First-principles data

Calculations on Sb2GeTe4 (C2/m, #12) with LDA yield an atomic volume of 30.7 Å^3/atom.

Calculations on Sn2C3 (I-4m2, #119) with MACE-MPA-0 (machine-learned potential) yield an atomic volume of 14.0 Å^3/atom.